Calculated properties

Q: What does r²SCAN give for tetragonal NaTlS2 (I4/mcm, tetragonal)?
A: The volume is 23.3 Å³/atom.